We ran HSE on Mg2VO3 [P-3m1] and found that its computed VBM–CBM gap is 3.22 eV.
When HgGaF5 [C2/c] (carriers: electrons) is calculated with HSE06 with spin-orbit coupling where it matters, over all directions, the average electron effective mass is 0.48 m_e.
When La2Ni2Te [R-3m] is calculated with r²SCAN, the average volume per atom is 25.1 Å³/atom.
When YVGe3 [P63/mmc] is calculated with r²SCAN, the RMS Fermi velocity vF,rms is 1.94 10⁵ m/s, the ωp,a is 1.00 eV, the plasma frequency along the b axis is 1.00 eV and the plasma energy along the c direction is 0.62 eV.